reaction SiCl* → Cl* + Si* on Ni/Si-terminated NiSi(010) (axes b < a < c)
functional: rev-vdW-DF2
remark: the saddle is mainly another motion than the bond's breaking
Si-Cl distance in the transition state (breaking bond): 2.17 Å
magnitude of the transition state's imaginary frequency (rigid slab): 52 cm-1
net Bader charge on the adsorbate in the transition state: -0.01 e
zero-point correction to the forward barrier: -0.01 eV

chlorine transfer from adsorbed SiClF to the Si-terminated (10-11) surface of hexagonal MoSi2 to form adsorbed SiF
functional: rev-vdW-DF2
remark: the surface itself rearranges
Si-Cl distance in the transition state (breaking bond): 2.83 Å
magnitude of the transition state's imaginary frequency (rigid slab): 63 cm-1
net Bader charge on the adsorbate in the transition state: -0.57 e
zero-point correction to the forward barrier: -0.02 eV

elementary step SiCl4* + * → SiCl3* + Cl* on NiSi2(111) with Si termination
functional: rev-vdW-DF2
Si-Cl distance in the transition state (breaking bond): 2.27 Å
magnitude of the transition state's imaginary frequency (rigid slab): 71 cm-1
net Bader charge on the adsorbate in the transition state: -0.52 e
zero-point correction to the forward barrier: -0.04 eV

the reaction SiCl4* → SiCl3* + Cl* on Si-terminated C54-TiSi2(111) precovered with 8.8 Si per nm², 1.36 nm² cell
functional: rev-vdW-DF2
remark: DFT didn't follow the whole path
Si-Cl distance in the transition state (breaking bond): 2.24 Å
magnitude of the transition state's imaginary frequency (rigid slab): 27 cm-1
net Bader charge on the adsorbate in the transition state: -0.47 e
zero-point correction to the forward barrier: -0.03 eV